Q: What does Boltzmann equation in r2SCAN, with Al's mass set to 69 give for ZnAl2GeN4 (Pmn2_1, #31) (temperature: 300, mass of: Al, mass: 69.0)?
A: The mean lattice thermal conductivity at 300 K by the Boltzmann equation in r2SCAN, with one element's mass changed is 94.31 W/(m K), the lattice thermal conductivity in its best direction at 300 K by the Boltzmann equation in r2SCAN, with one element's mass changed is 99.27 W/(m K), the lattice thermal conductivity in its worst direction at 300 K by the Boltzmann equation in r2SCAN, with one element's mass changed is 91.71 W/(m K), the ratio of the best direction's lattice thermal conductivity to the worst's at 300 K by the Boltzmann equation in r2SCAN, with one element's mass changed is 1.08, the mean lattice thermal conductivity with one isotope of each element at 300 K by the Boltzmann equation in r2SCAN, with one element's mass changed is 101.25 W/(m K) and the mean width of the phonons, as a share of their frequency, at 300 K by the Boltzmann equation in r2SCAN, with one element's mass changed is 0.44 %.

Q: What does Boltzmann equation in r2SCAN, with Be's mass set to 1 give for zinc blende BePo (temperature: 300, mass of: Be, mass: 1.0)?
A: The mean lattice thermal conductivity at 300 K by the Boltzmann equation in r2SCAN, with one element's mass changed is 164.28 W/(m K), the lattice thermal conductivity in its best direction at 300 K by the Boltzmann equation in r2SCAN, with one element's mass changed is 164.28 W/(m K), the lattice thermal conductivity in its worst direction at 300 K by the Boltzmann equation in r2SCAN, with one element's mass changed is 164.28 W/(m K), the ratio of the best direction's lattice thermal conductivity to the worst's at 300 K by the Boltzmann equation in r2SCAN, with one element's mass changed is 1.00, the mean lattice thermal conductivity with one isotope of each element at 300 K by the Boltzmann equation in r2SCAN, with one element's mass changed is 164.28 W/(m K) and the mean width of the phonons, as a share of their frequency, at 300 K by the Boltzmann equation in r2SCAN, with one element's mass changed is 0.27 %.

Task: estimate the Boltzmann equation in r2SCAN+rVV10, with Al's mass set to 114.8 result for Al2PbTe (I-42d, #122) (temperature: 300, mass of: Al, mass: 114.8).
Answer: mean lattice thermal conductivity at 300 K by the Boltzmann equation in r2SCAN, with one element's mass changed 5.71 W/(m K), lattice thermal conductivity in its best direction at 300 K by the Boltzmann equation in r2SCAN, with one element's mass changed 5.91 W/(m K), lattice thermal conductivity in its worst direction at 300 K by the Boltzmann equation in r2SCAN, with one element's mass changed 5.30 W/(m K), ratio of the best direction's lattice thermal conductivity to the worst's at 300 K by the Boltzmann equation in r2SCAN, with one element's mass changed 1.11, mean lattice thermal conductivity with one isotope of each element at 300 K by the Boltzmann equation in r2SCAN, with one element's mass changed 5.72 W/(m K) and mean width of the phonons, as a share of their frequency, at 300 K by the Boltzmann equation in r2SCAN, with one element's mass changed 1.04 %

Q: What does Boltzmann equation in r2SCAN, with Al's mass set to 69.7 give for Cu2Al2TeS3 (C2, #5) (temperature: 300, mass of: Al, mass: 69.7)?
A: The mean lattice thermal conductivity at 300 K by the Boltzmann equation in r2SCAN, with one element's mass changed is 6.90 W/(m K), the lattice thermal conductivity in its best direction at 300 K by the Boltzmann equation in r2SCAN, with one element's mass changed is 7.69 W/(m K), the lattice thermal conductivity in its worst direction at 300 K by the Boltzmann equation in r2SCAN, with one element's mass changed is 6.12 W/(m K), the ratio of the best direction's lattice thermal conductivity to the worst's at 300 K by the Boltzmann equation in r2SCAN, with one element's mass changed is 1.26, the mean lattice thermal conductivity with one isotope of each element at 300 K by the Boltzmann equation in r2SCAN, with one element's mass changed is 6.95 W/(m K) and the mean width of the phonons, as a share of their frequency, at 300 K by the Boltzmann equation in r2SCAN, with one element's mass changed is 3.40 %.

Task: estimate the Boltzmann equation in r2SCAN, with Li's mass set to 63.5 result for Li2ZnSiTe4 (I-42m, #121) (temperature: 300, mass of: Li, mass: 63.5).
Answer: mean lattice thermal conductivity at 300 K by the Boltzmann equation in r2SCAN, with one element's mass changed 3.41 W/(m K), lattice thermal conductivity in its best direction at 300 K by the Boltzmann equation in r2SCAN, with one element's mass changed 4.08 W/(m K), lattice thermal conductivity in its worst direction at 300 K by the Boltzmann equation in r2SCAN, with one element's mass changed 2.07 W/(m K), ratio of the best direction's lattice thermal conductivity to the worst's at 300 K by the Boltzmann equation in r2SCAN, with one element's mass changed 1.97, mean lattice thermal conductivity with one isotope of each element at 300 K by the Boltzmann equation in r2SCAN, with one element's mass changed 3.52 W/(m K) and mean width of the phonons, as a share of their frequency, at 300 K by the Boltzmann equation in r2SCAN, with one element's mass changed 1.32 %

Q: What does Boltzmann equation in r2SCAN, with Zn's mass set to 24.3 give for Cd2ZnS3 (Cmc2_1, #36) (temperature: 300, mass of: Zn, mass: 24.3)?
A: The mean lattice thermal conductivity at 300 K by the Boltzmann equation in r2SCAN, with one element's mass changed is 6.82 W/(m K), the lattice thermal conductivity in its best direction at 300 K by the Boltzmann equation in r2SCAN, with one element's mass changed is 7.38 W/(m K), the lattice thermal conductivity in its worst direction at 300 K by the Boltzmann equation in r2SCAN, with one element's mass changed is 6.27 W/(m K), the ratio of the best direction's lattice thermal conductivity to the worst's at 300 K by the Boltzmann equation in r2SCAN, with one element's mass changed is 1.18, the mean lattice thermal conductivity with one isotope of each element at 300 K by the Boltzmann equation in r2SCAN, with one element's mass changed is 6.98 W/(m K) and the mean width of the phonons, as a share of their frequency, at 300 K by the Boltzmann equation in r2SCAN, with one element's mass changed is 1.48 %.

Task: estimate the Boltzmann equation in r2SCAN, with Bi's mass set to 59 result for BiNiO(AsO4) (P-1, #2) (temperature: 300, mass of: Bi, mass: 59.0) (remark: without scattering by spins).
Answer: mean lattice thermal conductivity at 300 K by the Boltzmann equation in r2SCAN, with one element's mass changed 5.97 W/(m K), lattice thermal conductivity in its best direction at 300 K by the Boltzmann equation in r2SCAN, with one element's mass changed 7.08 W/(m K), lattice thermal conductivity in its worst direction at 300 K by the Boltzmann equation in r2SCAN, with one element's mass changed 4.54 W/(m K), ratio of the best direction's lattice thermal conductivity to the worst's at 300 K by the Boltzmann equation in r2SCAN, with one element's mass changed 1.56, mean lattice thermal conductivity with one isotope of each element at 300 K by the Boltzmann equation in r2SCAN, with one element's mass changed 5.98 W/(m K) and lattice thermal conductivity along a at 300 K by the Boltzmann equation in r2SCAN, with one element's mass changed 6.75 W/(m K)

Q: What does Boltzmann equation in r2SCAN, with Bi's mass set to 121.8 give for BiO(PO4) (P212121) (temperature: 300, mass of: Bi, mass: 121.8)?
A: The mean lattice thermal conductivity at 300 K by the Boltzmann equation in r2SCAN, with one element's mass changed is 3.87 W/(m K), the lattice thermal conductivity in its best direction at 300 K by the Boltzmann equation in r2SCAN, with one element's mass changed is 5.01 W/(m K), the lattice thermal conductivity in its worst direction at 300 K by the Boltzmann equation in r2SCAN, with one element's mass changed is 2.92 W/(m K), the ratio of the best direction's lattice thermal conductivity to the worst's at 300 K by the Boltzmann equation in r2SCAN, with one element's mass changed is 1.72, the mean lattice thermal conductivity with one isotope of each element at 300 K by the Boltzmann equation in r2SCAN, with one element's mass changed is 3.89 W/(m K) and the mean width of the phonons, as a share of their frequency, at 300 K by the Boltzmann equation in r2SCAN, with one element's mass changed is 1.70 %.

Q: What does Boltzmann equation in r2SCAN, with Li's mass set to 107.9 give for chalcopyrite LiGaTe2 (temperature: 300, mass of: Li, mass: 107.9)?
A: The mean lattice thermal conductivity at 300 K by the Boltzmann equation in r2SCAN, with one element's mass changed is 2.74 W/(m K), the lattice thermal conductivity in its best direction at 300 K by the Boltzmann equation in r2SCAN, with one element's mass changed is 3.11 W/(m K), the lattice thermal conductivity in its worst direction at 300 K by the Boltzmann equation in r2SCAN, with one element's mass changed is 2.56 W/(m K), the ratio of the best direction's lattice thermal conductivity to the worst's at 300 K by the Boltzmann equation in r2SCAN, with one element's mass changed is 1.21, the mean lattice thermal conductivity with one isotope of each element at 300 K by the Boltzmann equation in r2SCAN, with one element's mass changed is 2.80 W/(m K) and the mean width of the phonons, as a share of their frequency, at 300 K by the Boltzmann equation in r2SCAN, with one element's mass changed is 1.75 %.

Task: estimate the Boltzmann equation in r2SCAN, with Pb's mass set to 23 result for Na4PbO4 (P-1) (temperature: 300, mass of: Pb, mass: 23.0).
Answer: mean lattice thermal conductivity at 300 K by the Boltzmann equation in r2SCAN, with one element's mass changed 3.13 W/(m K), lattice thermal conductivity in its best direction at 300 K by the Boltzmann equation in r2SCAN, with one element's mass changed 3.46 W/(m K), lattice thermal conductivity in its worst direction at 300 K by the Boltzmann equation in r2SCAN, with one element's mass changed 2.92 W/(m K), ratio of the best direction's lattice thermal conductivity to the worst's at 300 K by the Boltzmann equation in r2SCAN, with one element's mass changed 1.18, mean lattice thermal conductivity with one isotope of each element at 300 K by the Boltzmann equation in r2SCAN, with one element's mass changed 3.13 W/(m K) and mean width of the phonons, as a share of their frequency, at 300 K by the Boltzmann equation in r2SCAN, with one element's mass changed 3.11 %

Task: estimate the Boltzmann equation in r2SCAN+rVV10, with Cu's mass set to 107.9 result for CuZn2AlTe4 (I-42m, #121) (temperature: 300, mass of: Cu, mass: 107.9).
Answer: mean lattice thermal conductivity at 300 K by the Boltzmann equation in r2SCAN, with one element's mass changed 9.05 W/(m K), lattice thermal conductivity in its best direction at 300 K by the Boltzmann equation in r2SCAN, with one element's mass changed 9.14 W/(m K), lattice thermal conductivity in its worst direction at 300 K by the Boltzmann equation in r2SCAN, with one element's mass changed 9.00 W/(m K), ratio of the best direction's lattice thermal conductivity to the worst's at 300 K by the Boltzmann equation in r2SCAN, with one element's mass changed 1.01, mean lattice thermal conductivity with one isotope of each element at 300 K by the Boltzmann equation in r2SCAN, with one element's mass changed 9.23 W/(m K) and mean width of the phonons, as a share of their frequency, at 300 K by the Boltzmann equation in r2SCAN, with one element's mass changed 1.06 %

Q: What does Boltzmann equation in r2SCAN+rVV10, with Cd's mass set to 24.3 give for chalcopyrite CdSnP2 (temperature: 300, mass of: Cd, mass: 24.3)?
A: The mean lattice thermal conductivity at 300 K by the Boltzmann equation in r2SCAN, with one element's mass changed is 19.12 W/(m K), the lattice thermal conductivity in its best direction at 300 K by the Boltzmann equation in r2SCAN, with one element's mass changed is 19.82 W/(m K), the lattice thermal conductivity in its worst direction at 300 K by the Boltzmann equation in r2SCAN, with one element's mass changed is 18.77 W/(m K), the ratio of the best direction's lattice thermal conductivity to the worst's at 300 K by the Boltzmann equation in r2SCAN, with one element's mass changed is 1.06, the mean lattice thermal conductivity with one isotope of each element at 300 K by the Boltzmann equation in r2SCAN, with one element's mass changed is 20.33 W/(m K) and the mean width of the phonons, as a share of their frequency, at 300 K by the Boltzmann equation in r2SCAN, with one element's mass changed is 0.97 %.

Task: estimate the Boltzmann equation in r2SCAN+rVV10, with Sr's mass set to 40.1 result for Sr2Ca2As2O (I4/mmm, #139) (temperature: 300, mass of: Sr, mass: 40.1).
Answer: mean lattice thermal conductivity at 300 K by the Boltzmann equation in r2SCAN, with one element's mass changed 5.25 W/(m K), lattice thermal conductivity in its best direction at 300 K by the Boltzmann equation in r2SCAN, with one element's mass changed 5.98 W/(m K), lattice thermal conductivity in its worst direction at 300 K by the Boltzmann equation in r2SCAN, with one element's mass changed 3.79 W/(m K), ratio of the best direction's lattice thermal conductivity to the worst's at 300 K by the Boltzmann equation in r2SCAN, with one element's mass changed 1.58, mean lattice thermal conductivity with one isotope of each element at 300 K by the Boltzmann equation in r2SCAN, with one element's mass changed 5.28 W/(m K) and mean width of the phonons, as a share of their frequency, at 300 K by the Boltzmann equation in r2SCAN, with one element's mass changed 1.42 %

Task: estimate the Boltzmann equation in r2SCAN+rVV10, with Mg's mass set to 112.4 result for ordered Mg0.8Cd0.2Se (I-4, #82) (temperature: 300, mass of: Mg, mass: 112.4).
Answer: mean lattice thermal conductivity at 300 K by the Boltzmann equation in r2SCAN, with one element's mass changed 10.12 W/(m K), lattice thermal conductivity in its best direction at 300 K by the Boltzmann equation in r2SCAN, with one element's mass changed 10.48 W/(m K), lattice thermal conductivity in its worst direction at 300 K by the Boltzmann equation in r2SCAN, with one element's mass changed 9.40 W/(m K), ratio of the best direction's lattice thermal conductivity to the worst's at 300 K by the Boltzmann equation in r2SCAN, with one element's mass changed 1.11, mean lattice thermal conductivity with one isotope of each element at 300 K by the Boltzmann equation in r2SCAN, with one element's mass changed 10.50 W/(m K) and mean width of the phonons, as a share of their frequency, at 300 K by the Boltzmann equation in r2SCAN, with one element's mass changed 1.58 %

Task: estimate the Boltzmann equation in r2SCAN, with Sb's mass set to 74.9 result for half-Heusler ZrIrSb (temperature: 300, mass of: Sb, mass: 74.9).
Answer: mean lattice thermal conductivity at 300 K by the Boltzmann equation in r2SCAN, with one element's mass changed 21.33 W/(m K), lattice thermal conductivity in its best direction at 300 K by the Boltzmann equation in r2SCAN, with one element's mass changed 21.33 W/(m K), lattice thermal conductivity in its worst direction at 300 K by the Boltzmann equation in r2SCAN, with one element's mass changed 21.33 W/(m K), ratio of the best direction's lattice thermal conductivity to the worst's at 300 K by the Boltzmann equation in r2SCAN, with one element's mass changed 1.00, mean lattice thermal conductivity with one isotope of each element at 300 K by the Boltzmann equation in r2SCAN, with one element's mass changed 22.37 W/(m K) and mean width of the phonons, as a share of their frequency, at 300 K by the Boltzmann equation in r2SCAN, with one element's mass changed 0.33 %

Task: estimate the Boltzmann equation in r2SCAN, with Bi's mass set to 90 result for Nd3BiO4Cl4 (Pmm2, #25) (temperature: 300, mass of: Bi, mass: 90.0).
Answer: mean lattice thermal conductivity at 300 K by the Boltzmann equation in r2SCAN, with one element's mass changed 4.21 W/(m K), lattice thermal conductivity in its best direction at 300 K by the Boltzmann equation in r2SCAN, with one element's mass changed 6.23 W/(m K), lattice thermal conductivity in its worst direction at 300 K by the Boltzmann equation in r2SCAN, with one element's mass changed 1.35 W/(m K), ratio of the best direction's lattice thermal conductivity to the worst's at 300 K by the Boltzmann equation in r2SCAN, with one element's mass changed 4.60, mean lattice thermal conductivity with one isotope of each element at 300 K by the Boltzmann equation in r2SCAN, with one element's mass changed 4.26 W/(m K) and mean width of the phonons, as a share of their frequency, at 300 K by the Boltzmann equation in r2SCAN, with one element's mass changed 1.76 %

Q: What does Boltzmann equation in r2SCAN, with S's mass set to 27 give for kesterite Cu2ZnSnS4 (temperature: 300, grain: 20, mass of: S, mass: 27.0)?
A: The mean lattice thermal conductivity at 300 K by the Boltzmann equation in r2SCAN, with one element's mass changed is 9.49 W/(m K), the lattice thermal conductivity in its best direction at 300 K by the Boltzmann equation in r2SCAN, with one element's mass changed is 9.56 W/(m K), the lattice thermal conductivity in its worst direction at 300 K by the Boltzmann equation in r2SCAN, with one element's mass changed is 9.45 W/(m K), the ratio of the best direction's lattice thermal conductivity to the worst's at 300 K by the Boltzmann equation in r2SCAN, with one element's mass changed is 1.01, the mean lattice thermal conductivity with one isotope of each element at 300 K by the Boltzmann equation in r2SCAN, with one element's mass changed is 9.61 W/(m K) and the mean width of the phonons, as a share of their frequency, at 300 K by the Boltzmann equation in r2SCAN, with one element's mass changed is 1.50 %.

Task: estimate the Boltzmann equation in r2SCAN, with Al's mass set to 87.6 result for Al2Ge2O7 (C2/c, #15) (temperature: 300, mass of: Al, mass: 87.6).
Answer: mean lattice thermal conductivity at 300 K by the Boltzmann equation in r2SCAN, with one element's mass changed 11.67 W/(m K), lattice thermal conductivity in its best direction at 300 K by the Boltzmann equation in r2SCAN, with one element's mass changed 12.12 W/(m K), lattice thermal conductivity in its worst direction at 300 K by the Boltzmann equation in r2SCAN, with one element's mass changed 10.98 W/(m K), ratio of the best direction's lattice thermal conductivity to the worst's at 300 K by the Boltzmann equation in r2SCAN, with one element's mass changed 1.10, mean lattice thermal conductivity with one isotope of each element at 300 K by the Boltzmann equation in r2SCAN, with one element's mass changed 11.75 W/(m K) and mean width of the phonons, as a share of their frequency, at 300 K by the Boltzmann equation in r2SCAN, with one element's mass changed 1.38 %

Q: What does Boltzmann equation in r2SCAN, with Be's mass set to 24.3 give for chalcopyrite BeSnP2 (temperature: 300, mass of: Be, mass: 24.3)?
A: The mean lattice thermal conductivity at 300 K by the Boltzmann equation in r2SCAN, with one element's mass changed is 24.93 W/(m K), the lattice thermal conductivity in its best direction at 300 K by the Boltzmann equation in r2SCAN, with one element's mass changed is 25.39 W/(m K), the lattice thermal conductivity in its worst direction at 300 K by the Boltzmann equation in r2SCAN, with one element's mass changed is 24.01 W/(m K), the ratio of the best direction's lattice thermal conductivity to the worst's at 300 K by the Boltzmann equation in r2SCAN, with one element's mass changed is 1.06, the mean lattice thermal conductivity with one isotope of each element at 300 K by the Boltzmann equation in r2SCAN, with one element's mass changed is 26.71 W/(m K) and the mean width of the phonons, as a share of their frequency, at 300 K by the Boltzmann equation in r2SCAN, with one element's mass changed is 0.42 %.

Task: estimate the Boltzmann equation in r2SCAN, with S's mass set to 79 result for Zn3SeS2 (Cc) (temperature: 300, grain: 20, mass of: S, mass: 79.0).
Answer: mean lattice thermal conductivity at 300 K by the Boltzmann equation in r2SCAN, with one element's mass changed 18.90 W/(m K), lattice thermal conductivity in its best direction at 300 K by the Boltzmann equation in r2SCAN, with one element's mass changed 19.99 W/(m K), lattice thermal conductivity in its worst direction at 300 K by the Boltzmann equation in r2SCAN, with one element's mass changed 17.94 W/(m K), ratio of the best direction's lattice thermal conductivity to the worst's at 300 K by the Boltzmann equation in r2SCAN, with one element's mass changed 1.11, mean lattice thermal conductivity with one isotope of each element at 300 K by the Boltzmann equation in r2SCAN, with one element's mass changed 19.79 W/(m K) and mean width of the phonons, as a share of their frequency, at 300 K by the Boltzmann equation in r2SCAN, with one element's mass changed 0.77 %

Q: What does Boltzmann equation in r2SCAN, with Te's mass set to 32.1 give for Cu2In2TeS3 (C2, #5) (temperature: 300, mass of: Te, mass: 32.1)?
A: The mean lattice thermal conductivity at 300 K by the Boltzmann equation in r2SCAN, with one element's mass changed is 6.99 W/(m K), the lattice thermal conductivity in its best direction at 300 K by the Boltzmann equation in r2SCAN, with one element's mass changed is 7.33 W/(m K), the lattice thermal conductivity in its worst direction at 300 K by the Boltzmann equation in r2SCAN, with one element's mass changed is 6.60 W/(m K), the ratio of the best direction's lattice thermal conductivity to the worst's at 300 K by the Boltzmann equation in r2SCAN, with one element's mass changed is 1.11, the mean lattice thermal conductivity with one isotope of each element at 300 K by the Boltzmann equation in r2SCAN, with one element's mass changed is 7.02 W/(m K) and the mean width of the phonons, as a share of their frequency, at 300 K by the Boltzmann equation in r2SCAN, with one element's mass changed is 2.02 %.

Q: What does Boltzmann equation in r2SCAN, with Ba's mass set to 40.1 give for BaSiN2 (Cmce, #64) (temperature: 300, mass of: Ba, mass: 40.1)?
A: The mean lattice thermal conductivity at 300 K by the Boltzmann equation in r2SCAN, with one element's mass changed is 9.54 W/(m K), the lattice thermal conductivity in its best direction at 300 K by the Boltzmann equation in r2SCAN, with one element's mass changed is 12.10 W/(m K), the lattice thermal conductivity in its worst direction at 300 K by the Boltzmann equation in r2SCAN, with one element's mass changed is 5.59 W/(m K), the ratio of the best direction's lattice thermal conductivity to the worst's at 300 K by the Boltzmann equation in r2SCAN, with one element's mass changed is 2.17, the mean lattice thermal conductivity with one isotope of each element at 300 K by the Boltzmann equation in r2SCAN, with one element's mass changed is 9.59 W/(m K) and the mean width of the phonons, as a share of their frequency, at 300 K by the Boltzmann equation in r2SCAN, with one element's mass changed is 1.14 %.

Q: What does Boltzmann equation in r2SCAN, with Mg's mass set to 200.6 give for ordered Mg0.5Hg0.5Te (I-42d, #122) (temperature: 300, mass of: Mg, mass: 200.6)?
A: The mean lattice thermal conductivity at 300 K by the Boltzmann equation in r2SCAN, with one element's mass changed is 1.15 W/(m K), the lattice thermal conductivity in its best direction at 300 K by the Boltzmann equation in r2SCAN, with one element's mass changed is 1.18 W/(m K), the lattice thermal conductivity in its worst direction at 300 K by the Boltzmann equation in r2SCAN, with one element's mass changed is 1.14 W/(m K), the ratio of the best direction's lattice thermal conductivity to the worst's at 300 K by the Boltzmann equation in r2SCAN, with one element's mass changed is 1.03, the mean lattice thermal conductivity with one isotope of each element at 300 K by the Boltzmann equation in r2SCAN, with one element's mass changed is 1.16 W/(m K) and the mean width of the phonons, as a share of their frequency, at 300 K by the Boltzmann equation in r2SCAN, with one element's mass changed is 3.62 %.

Q: What does Boltzmann equation in r2SCAN+rVV10, with Al's mass set to 127.6 give for AlSiTe (R-3m) (temperature: 300, mass of: Al, mass: 127.6)?
A: The mean lattice thermal conductivity at 300 K by the Boltzmann equation in r2SCAN, with one element's mass changed is 21.61 W/(m K), the lattice thermal conductivity in its best direction at 300 K by the Boltzmann equation in r2SCAN, with one element's mass changed is 31.41 W/(m K), the lattice thermal conductivity in its worst direction at 300 K by the Boltzmann equation in r2SCAN, with one element's mass changed is 2.01 W/(m K), the ratio of the best direction's lattice thermal conductivity to the worst's at 300 K by the Boltzmann equation in r2SCAN, with one element's mass changed is 15.65, the mean lattice thermal conductivity with one isotope of each element at 300 K by the Boltzmann equation in r2SCAN, with one element's mass changed is 23.42 W/(m K) and the mean width of the phonons, as a share of their frequency, at 300 K by the Boltzmann equation in r2SCAN, with one element's mass changed is 0.44 %.